According to PBEsol, SnSiO4 in C2, no. 5 (remark: doubtful: it includes the strain energy of another functional's geometry) has an enthalpy of formation of -1.87 eV atom⁻¹.

At the PBEsol level, In4SeS3 in Pm, no. 6 shows an enthalpy of formation of -0.51 eV atom⁻¹.

According to PBEsol, PbYGaO4 in I4mm, no. 107 (remark: doubtful: it relaxed to a cell whose proportions differ from the given one's by over 8%) has an enthalpy of formation of -2.24 eV atom⁻¹.

According to AM05, AuAg3 in P-6m2, no. 187 has an enthalpy of formation of -0.02 eV atom⁻¹.

At the MS2 level, ZrHfO4 in P-4m2, no. 115 (remark: doubtful: it includes the strain energy of another functional's geometry) shows an enthalpy of formation of -3.65 eV atom⁻¹.

According to PW91, CsAgO in I4/mmm (started as I4/m) (remark: doubtful: it includes the strain energy of another functional's geometry) has an enthalpy of formation of -0.85 eV atom⁻¹.

According to r2SCAN, LiIr6P4 in P-6m2, no. 187 has an enthalpy of formation of -0.50 eV atom⁻¹.

According to SCAN, ZrMoGeSi3 in Amm2 (remark: doubtful: it includes the strain energy of another functional's geometry) has an enthalpy of formation of -0.28 eV atom⁻¹.